{"formula": "Ti5In", "sg": "P-62m", "case": "neutral In vacancy, 36-atom cell", "xc": "OFR2", "density of states within about 0.4 eV of the Fermi energy [states/eV per atom]": 1.203}
{"formula": "hexagonal delafossite ScCuO₂", "case": "vanadium substituting for Sc, substituted fraction x = 1/8", "xc": "DFT-r2SCAN", "a [angstrom]": 3.191, "c lattice constant [angstrom]": 11.36, "average distance from the dopant site to its 6 nearest neighbors [angstrom]": 2.051, "atomic volume change ΔΩ/Ω_0 [%]": -1.498}